Simulation summary

Formula; Space group; System; Theory; Remark; Result
PbF4; I4/mmm; under 2 GPa; PBE+D3(BJ); doubtful; hole eff. mass (directional harmonic avg.) 3.603 mₑ
SrAl2ZrO6; P4/mmm; -; DFT-r2SCAN; -; hole eff. mass (directional harmonic avg.) 0.811 mₑ
Sb2O2ClBr; -; 2D form, ΔL/L_0 = +4.8% along the in-plane direction orthogonal to a shortest lattice vector, other dimensions clamped; DFT-PBEsol; -; "hole eff. mass (directional harmonic avg.) 0.916 mₑ; uniaxial stress (tension positive) 1.910 N/m"
Sn4GeSeTe4; R3m; -; PW91; doubtful; hole eff. mass (directional harmonic avg.) 0.106 mₑ